1. CuPd₂Pt₃ (space group P3̄m1): EAM (force field) (remark: without LO-TO splitting) ω_max(Γ) 231 cm⁻¹